DFT results

Ti on the Si site in 4H-SiC (substitutional site 2a, coordination number 4 with C ligands, mean bond length at the site 1.88 Å) was studied in r2SCAN with HSE06 band edges (remark: this method missed its lab check), where its only stable charge equals 0.00 e.